DFT results

| Compound | Space group | Theory | Remark | Elastic constant C44 [GPa] | Poisson's ratio (Hill average) | Longitudinal speed of sound in a polycrystal [km/s] | Transverse speed of sound in a polycrystal [km/s] | Elastic Debye temperature [K] |
|---|---|---|---|---|---|---|---|---|
| Mg2RbCsSbP | P-3m1, no. 164 | PET-OMat-S (machine-learned potential) | - | 9.88 | 0.235 | 3.576 | 2.106 | 209.8 |
| Cu6Fe2GeS8 | P-4m2 | MACE-MPA-0 (machine-learned potential) | not the ground state | 43.73 | 0.297 | 4.967 | 2.671 | 341.6 |
| ZnCd6Te7 | R3m, no. 160 | MACE-MPA-0 (machine-learned potential) | - | 10.50 | 0.340 | 3.065 | 1.510 | 153.2 |
| Pt7Co2 | P-31m, no. 162 | SevenNet-0 (machine-learned potential) | - | 38.24 | 0.387 | 3.709 | 1.591 | 218.0 |
| hafnium monosulfide (HfS) | P6_3/mmc, no. 194 | SevenNet-0 (machine-learned potential) | - | 59.39 | 0.319 | 4.699 | 2.424 | 313.9 |
| LiCd2GaTe4 | I-4 | MACE-MPA-0 (machine-learned potential) | - | 17.64 | 0.308 | 3.000 | 1.580 | 163.1 |
| Sn2FeMn | P4/mmm, no. 123 | PET-OMat-S (machine-learned potential) | not the ground state | 27.12 | 0.372 | 4.336 | 1.957 | 263.5 |
| MnMoCrV | P4_2/mmc, no. 131 | SevenNet-l3i5 (machine-learned potential) | - | 92.89 | 0.357 | 6.301 | 2.971 | 424.3 |